- hexagonal In₃TaSe₂ (P6̄m2, no. 187): r2SCAN+rVV10, for the best-conducting or the mean polarisation energy of the first plasmon for the polarisation of highest conductivity or averaged over polarisations 4.19 eV
- tetragonal Ca₂MgCd₂ (I4/mmm, no. 139): r2SCAN, for the best-conducting or the mean polarisation energy of the first plasmon for the polarisation of highest conductivity or averaged over polarisations 8.84 eV